Computed values

* film of Ga0.9Mg0.1O1.45 on 4H-SiC: r²SCAN with hybrid band edges (remark: a learned potential made the glass) hole barrier 2.507 eV